Computed values

Task: estimate the r2SCAN-D4//ωB97X-D3(BJ) result for the gas-phase reaction Hf(N(CH3)2)4 + cyclo[NHSiH2NHSiH2] → Hf(NHSiH2NHSiH2N(CH3)2)(N(CH3)2)3 (second reactant: a molecular model of a silazane ring of two Si; surface modeled: silicon nitride) (remark: not checked against measurements; a structure keeps a stray imaginary mode).
Answer: 298 K enthalpy of the transition structure for elementary step 2 of 2 on the singlet PES relative to infinitely separated reactants -71.8 kJ mol⁻¹

Task: estimate the CCSD(T)//ωB97X-D3(BJ) result for IrCl(CO)2 + H2 → IrH2Cl(CO)2 (gas phase, oxidative addition) (remark: the same calculation in ωB97M-V missed its lab check on activation energies; its basis overbinds saddles with such heavy atoms, so the barrier is probably too low).
Answer: 298 K enthalpy of the transition structure for elementary step 2 of 2 on the singlet PES relative to infinitely separated reactants -23.8 kJ mol⁻¹